First-principles data

| crystal | space group | case | functional | remark | quadrupole coupling eQVzz/h of ¹¹⁵In [MHz] | net spin on the atom (in its Voronoi cell) [electrons] |
|---|---|---|---|---|---|---|
| monoclinic InGaZnO4 | P2/m | nearest-neighbor Li_Zn–W_In pair, Ga and Zn ordered in rows, charge 0, spin 1, on the In site with 6 O at a mean 2.19 Å, about C1 symmetry, nucleus: In with 6 O at 2.14 to 2.23 Å, 3.33 Å from the atom with the most spin, mean of 2 alike | DD-PBE0 on HSE06 geometries | sensitive to the k-mesh | 155 | 0.017 |